First-principles data

*CH$_{3}$CH$_{2}$CH$_{2}$ → *CH$_{3}$CHCH$_{2}$ + *H on C54-TiSi$_{2}$(111) (Si-terminated) by rev-vdW-DF2 (remark: not checked against measurements) → reaction energy for separately adsorbed reactants and products 0.39 eV